Computed values

Mg1 Te3 Zn2 (010) (Cc) (13.2 Å thick film) was studied in hybrid DFT (HSE06), where its electron affinity equals 3.11 eV. Cl1 Cu1 In2 Se3 (010) (Cm) (4.1 Å thick film) was studied in DFT-LDA, where its electron affinity equals 4.56 eV. Within HSE06+D3(BJ), a free-standing 2D crystal of S4 Sb6 Te5 (Cm) (1 ML) (remark: doubtful) is found to have an electron affinity of 4.22 eV. Within hybrid DFT (HSE06), ordered In0.5GaAl0.5O3 (110) (C2/c) (13.0 Å thick film) is found to have an electron affinity of 4.02 eV. Within r²SCAN+rVV10, H2 S1 Se1 Y2 (11-20) (P-3m1) (5.6 Å thick film) is found to have an electron affinity of 2.95 eV. Within sX-LDA, the (10-11) face of cesium strontium bromide (CsSrBr3) (R-3) (13.4 Å thick film) is found to have an electron affinity of 2.10 eV. Be1 S5 Zn4 (11-20) (R3m) (5.6 Å thick film) was studied in DFT (PBEsol), where its electron affinity equals 3.83 eV. Within r²SCAN-L, a free-standing 2D crystal of Br1 I1 Nb1 Se2 (P-1) (2 layers thick) is found to have an electron affinity of 4.07 eV. The (001) surface of Zn2SiF8 (C2/m) (8.5 Å film) was studied in mBEEF, where its electron affinity equals 3.61 eV. Within hybrid DFT (HSE06), ordered Cd0.6Hg0.4S (100) (Imm2) (8.3 Å thick film) is found to have an electron affinity of 4.27 eV. Within LAK, the (11-20) surface of SrAuP (P63/mmc) (6.5 Å film) is found to have an electron affinity of 3.70 eV. Within HSE06@PBE, the (001) face of common salt (NaCl) (8.4 Å thick film) is found to have an electron affinity of 1.37 eV. As measured, NaCl (rock salt, Fm-3m) has an electron affinity of 0.5 eV (single crystal, from lowering of Na work function at Na colloids in NaCl, photoconductivity versus photoemission threshold). Cl6 Fe1 Fr2 Na1 (110) (Fm-3m) (11.0 Å thick film) was studied in DFT (PBEsol), where its electron affinity equals 5.73 eV. Within hybrid DFT (HSE06), Al1 Cu1 S1 Te1 (010) (Cc) (4.0 Å thick film) is found to have an electron affinity of 2.86 eV. Ca1 K2 S4 Sn2 (010) (C2/m) (6.0 Å thick film) was studied in DFT (r2SCAN), where its electron affinity equals 2.18 eV. The Va_Sn^0 defect in a sheet of Pd1 Se4 Sn1 (36-atom host supercell) was studied in HSEsol, where its electron affinity equals 5.06 eV.